Computed values

SnPb₃STe₂Se (Pm, no. 6) by HSE06 hybrid DFT (remark: doubtful: it includes the strain energy of another functional's geometry) -> E_mix (ref. SnPb₃STe₃ and SnPb₃SSe₃, both Pmm2) -0.145 meV per atom
SnPb₃STeSe₂ (Pmm2, no. 25) by DFT-LDA (remark: doubtful: it includes the strain energy of another functional's geometry) -> E_mix (ref. SnPb₃STe₃ and SnPb₃SSe₃, both Pmm2) 12.52 meV per atom